When chalcopyrite CuAlSe$_2$ is calculated with PBE+D3, the computed band gap is 1.04 eV. As measured, it has a band gap of 2.67 eV (direct).